First-principles data

Q: What does r2SCAN + a Boltzmann size-effect model give for MgAg2Zn in Fm-3m ((111) top surface, current in that plane and perpendicular to [10-1], single crystal with fully diffuse surfaces) (remark: not checked against measurements; its bulk resistivity comes from a calculation that missed its lab check)?
A: The square-wire resistivity at 295 K (5 nm wide) is 20.6 μΩ cm, the square-wire resistivity at 295 K (10 nm wide) is 12.8 μΩ cm and the square-wire resistivity at 295 K (20 nm wide) is 8.72 μΩ cm.

Task: estimate the r2SCAN + a Boltzmann size-effect model result for Ag2SrSi2 in No. 139 (Fuchs–Sondheimer p = 0, no grain-boundary scattering, averaged over orientations) (remark: not checked against measurements; its bulk resistivity comes from a calculation that missed its lab check).
Answer: square-wire resistivity at 295 K (5 nm wide) 41.1 μΩ cm, square-wire resistivity at 295 K (10 nm wide) 25.7 μΩ cm, square-wire resistivity at 295 K (20 nm wide) 17.8 μΩ cm and square-wire resistivity at 295 K (50 nm wide) 13.1 μΩ cm

Q: What does r2SCAN + a Boltzmann size-effect model give for Pd2B in No. 58 (single-crystalline, (010) top surface, I ∥ [001], specularity parameter p = 0 at all surfaces) (remark: not checked against measurements; its bulk resistivity comes from a calculation that missed its lab check)?
A: The square-wire resistivity at 295 K (5 nm wide) is 84.7 μΩ cm, the square-wire resistivity at 295 K (10 nm wide) is 52.9 μΩ cm and the square-wire resistivity at 295 K (20 nm wide) is 37.0 μΩ cm.

Task: estimate the PBEsol + a Boltzmann size-effect model result for MoAl5 in No. 167 (Fuchs–Sondheimer p = 0, no grain-boundary scattering, averaged over orientations) (remark: not checked against measurements; its bulk resistivity comes from a calculation that missed its lab check).
Answer: square-wire resistivity at 295 K (5 nm wide) 63.3 μΩ cm, square-wire resistivity at 295 K (10 nm wide) 41.6 μΩ cm, square-wire resistivity at 295 K (20 nm wide) 30.5 μΩ cm and square-wire resistivity at 295 K (50 nm wide) 24.0 μΩ cm

Q: What does r2SCAN + a Boltzmann size-effect model give for orthorhombic NiSi in No. 62 (single-crystalline, (001) top surface, I ∥ [010], specularity parameter p = 0 at all surfaces) (remark: not checked against measurements; its bulk resistivity comes from a calculation that missed its lab check)?
A: The square-wire resistivity at 295 K (5 nm wide) is 34.0 μΩ cm, the square-wire resistivity at 295 K (10 nm wide) is 21.8 μΩ cm and the square-wire resistivity at 295 K (20 nm wide) is 15.4 μΩ cm.

Task: estimate the r2SCAN + a Boltzmann size-effect model result for V2AlC MAX phase in P63/mmc (averaged over orientations, single crystal with fully diffuse surfaces) (remark: not checked against measurements; its bulk resistivity comes from a calculation that missed its lab check).
Answer: square-wire resistivity at 295 K (5 nm wide) 66.1 μΩ cm, square-wire resistivity at 295 K (10 nm wide) 47.4 μΩ cm, square-wire resistivity at 295 K (20 nm wide) 38.0 μΩ cm and square-wire resistivity at 295 K (50 nm wide) 32.6 μΩ cm

Task: estimate the PBEsol + a Boltzmann size-effect model result for Cu (Fuchs–Sondheimer p = 0, no grain-boundary scattering, averaged over orientations) (remark: not checked against measurements).
Answer: square-wire resistivity at 295 K (5 nm wide) 14.4 μΩ cm, square-wire resistivity at 295 K (10 nm wide) 8.03 μΩ cm, square-wire resistivity at 295 K (20 nm wide) 4.81 μΩ cm and square-wire resistivity at 295 K (50 nm wide) 2.85 μΩ cm

Q: What does r2SCAN + a Boltzmann size-effect model give for NiAs-type SnCu in No. 194 (Fuchs–Sondheimer p = 0, no grain-boundary scattering, averaged over orientations) (remark: not checked against measurements; its bulk resistivity comes from a calculation that missed its lab check)?
A: The square-wire resistivity at 295 K (5 nm wide) is 24.1 μΩ cm, the square-wire resistivity at 295 K (10 nm wide) is 15.0 μΩ cm, the square-wire resistivity at 295 K (20 nm wide) is 10.3 μΩ cm and the square-wire resistivity at 295 K (50 nm wide) is 7.54 μΩ cm.

Task: estimate the r2SCAN + a Boltzmann size-effect model result for CsCl-type AlIr ((001) surface orientation, in-plane transport direction orthogonal to [100], no grain boundaries, purely diffuse surface scattering) (remark: not checked against measurements; its bulk resistivity comes from a calculation that missed its lab check).
Answer: square-wire resistivity at 295 K (5 nm wide) 63.1 μΩ cm, square-wire resistivity at 295 K (10 nm wide) 34.3 μΩ cm and square-wire resistivity at 295 K (20 nm wide) 19.5 μΩ cm

Task: estimate the r2SCAN + a Boltzmann size-effect model result for AuCd-type PtMo ((001) surface orientation, in-plane transport direction orthogonal to [010], no grain boundaries, purely diffuse surface scattering) (remark: not checked against measurements; its bulk resistivity comes from a calculation that missed its lab check).
Answer: square-wire resistivity at 295 K (5 nm wide) 26.8 μΩ cm, square-wire resistivity at 295 K (10 nm wide) 21.5 μΩ cm and square-wire resistivity at 295 K (20 nm wide) 18.7 μΩ cm

Task: estimate the r2SCAN + a Boltzmann size-effect model result for AlTi3C2 MAX phase (single-crystalline, (10-10) top surface, I ∥ [-12-10], specularity parameter p = 0 at all surfaces) (remark: not checked against measurements; its bulk resistivity comes from a calculation that missed its lab check).
Answer: square-wire resistivity at 295 K (5 nm wide) 36.2 μΩ cm, square-wire resistivity at 295 K (10 nm wide) 24.0 μΩ cm and square-wire resistivity at 295 K (20 nm wide) 17.8 μΩ cm

Task: estimate the r2SCAN + a Boltzmann size-effect model result for ZrSi2-type HfSi2 (Fuchs–Sondheimer p = 0, no grain-boundary scattering, averaged over orientations) (remark: not checked against measurements; its bulk resistivity comes from a calculation that missed its lab check).
Answer: square-wire resistivity at 295 K (5 nm wide) 74.7 μΩ cm, square-wire resistivity at 295 K (10 nm wide) 47.6 μΩ cm, square-wire resistivity at 295 K (20 nm wide) 33.8 μΩ cm and square-wire resistivity at 295 K (50 nm wide) 25.5 μΩ cm

Task: estimate the r2SCAN + a Boltzmann size-effect model result for Cu2As in No. 129 (single-crystalline, (001) top surface, I ∥ [100], specularity parameter p = 0 at all surfaces) (remark: not checked against measurements; its bulk resistivity comes from a calculation that missed its lab check).
Answer: square-wire resistivity at 295 K (5 nm wide) 28.2 μΩ cm, square-wire resistivity at 295 K (10 nm wide) 20.1 μΩ cm and square-wire resistivity at 295 K (20 nm wide) 16.0 μΩ cm

Q: What does PBEsol + a Boltzmann size-effect model give for CaCu5-type Cu5La (Fuchs–Sondheimer p = 0, no grain-boundary scattering, averaged over orientations) (remark: not checked against measurements; its bulk resistivity comes from a calculation that missed its lab check; the phonons aren't converged)?
A: The square-wire resistivity at 295 K (5 nm wide) is 49.6 μΩ cm, the square-wire resistivity at 295 K (10 nm wide) is 37.2 μΩ cm, the square-wire resistivity at 295 K (20 nm wide) is 31.0 μΩ cm and the square-wire resistivity at 295 K (50 nm wide) is 27.5 μΩ cm.

Task: estimate the r2SCAN + spin-orbit coupling + a Boltzmann size-effect model result for Pt5Ca in No. 191 (Fuchs–Sondheimer p = 0, no grain-boundary scattering, averaged over orientations) (remark: not checked against measurements; its bulk resistivity comes from a calculation that missed its lab check).
Answer: square-wire resistivity at 295 K (5 nm wide) 54.2 μΩ cm, square-wire resistivity at 295 K (10 nm wide) 38.9 μΩ cm, square-wire resistivity at 295 K (20 nm wide) 31.3 μΩ cm and square-wire resistivity at 295 K (50 nm wide) 27.1 μΩ cm

Q: What does r2SCAN + a Boltzmann size-effect model give for ReAl6 in No. 63 ((111) surface orientation, in-plane transport direction orthogonal to [1-10], no grain boundaries, purely diffuse surface scattering) (remark: not checked against measurements; its bulk resistivity comes from a calculation that missed its lab check)?
A: The square-wire resistivity at 295 K (5 nm wide) is 94.3 μΩ cm, the square-wire resistivity at 295 K (10 nm wide) is 69.7 μΩ cm and the square-wire resistivity at 295 K (20 nm wide) is 57.3 μΩ cm.

Q: What does r2SCAN + a Boltzmann size-effect model give for Al3Ni5 in No. 65 ((111) surface on top, [1-10] current flow, single-crystal, purely diffuse surfaces, a the shorter of the a and b axes) (remark: not checked against measurements; its bulk resistivity comes from a calculation that missed its lab check)?
A: The square-wire resistivity at 295 K (5 nm wide) is 44.2 μΩ cm, the square-wire resistivity at 295 K (10 nm wide) is 29.5 μΩ cm and the square-wire resistivity at 295 K (20 nm wide) is 22.1 μΩ cm.

Q: What does PBEsol + a Boltzmann size-effect model give for alpha-Ti in No. 194 (Fuchs–Sondheimer p = 0, no grain-boundary scattering, averaged over orientations) (remark: not checked against measurements; the lattice has imaginary phonons at 295 K in one or more functionals)?
A: The square-wire resistivity at 295 K (5 nm wide) is 70.6 μΩ cm, the square-wire resistivity at 295 K (10 nm wide) is 59.0 μΩ cm, the square-wire resistivity at 295 K (20 nm wide) is 53.4 μΩ cm and the square-wire resistivity at 295 K (50 nm wide) is 50.3 μΩ cm.

Q: What does r2SCAN + a Boltzmann size-effect model give for Pd3Ca2Ge in No. 166 (single-crystalline, (0001) top surface, I ∥ [11-20], specularity parameter p = 0 at all surfaces) (remark: not checked against measurements; its bulk resistivity comes from a calculation that missed its lab check)?
A: The square-wire resistivity at 295 K (5 nm wide) is 67.0 μΩ cm, the square-wire resistivity at 295 K (10 nm wide) is 42.7 μΩ cm and the square-wire resistivity at 295 K (20 nm wide) is 30.0 μΩ cm.

Task: estimate the r2SCAN + a Boltzmann size-effect model result for Os2LaSi2 in No. 139 ((100) surface orientation, in-plane transport direction orthogonal to [010], no grain boundaries, purely diffuse surface scattering) (remark: not checked against measurements; its bulk resistivity comes from a calculation that missed its lab check).
Answer: square-wire resistivity at 295 K (5 nm wide) 27.9 μΩ cm, square-wire resistivity at 295 K (10 nm wide) 19.1 μΩ cm and square-wire resistivity at 295 K (20 nm wide) 14.9 μΩ cm

Q: What does r2SCAN + a Boltzmann size-effect model give for SnTi2C MAX phase (single-crystalline, (11-20) top surface, I ∥ [1-100], specularity parameter p = 0 at all surfaces) (remark: not checked against measurements; its bulk resistivity comes from a calculation that missed its lab check)?
A: The square-wire resistivity at 295 K (5 nm wide) is 25.7 μΩ cm, the square-wire resistivity at 295 K (10 nm wide) is 18.5 μΩ cm and the square-wire resistivity at 295 K (20 nm wide) is 14.7 μΩ cm.

Task: estimate the r2SCAN + a Boltzmann size-effect model result for Al (single-crystalline, (001) top surface, I ∥ [110], specularity parameter p = 0 at all surfaces) (remark: not checked against measurements).
Answer: square-wire resistivity at 295 K (5 nm wide) 13.1 μΩ cm, square-wire resistivity at 295 K (10 nm wide) 7.59 μΩ cm and square-wire resistivity at 295 K (20 nm wide) 4.80 μΩ cm

Q: What does r2SCAN + a Boltzmann size-effect model give for Heusler Ni2HfAl in Fm-3m ((110) top surface, current along [1-10], single crystal with fully diffuse surfaces) (remark: not checked against measurements; its bulk resistivity comes from a calculation that missed its lab check)?
A: The square-wire resistivity at 295 K (5 nm wide) is 59.2 μΩ cm, the square-wire resistivity at 295 K (10 nm wide) is 48.2 μΩ cm and the square-wire resistivity at 295 K (20 nm wide) is 43.1 μΩ cm.

Task: estimate the r2SCAN + a Boltzmann size-effect model result for Ni2LuGe2 in No. 139 (Fuchs–Sondheimer p = 0, no grain-boundary scattering, averaged over orientations) (remark: not checked against measurements; its bulk resistivity comes from a calculation that missed its lab check).
Answer: square-wire resistivity at 295 K (5 nm wide) 48.9 μΩ cm, square-wire resistivity at 295 K (10 nm wide) 37.1 μΩ cm, square-wire resistivity at 295 K (20 nm wide) 31.1 μΩ cm and square-wire resistivity at 295 K (50 nm wide) 27.6 μΩ cm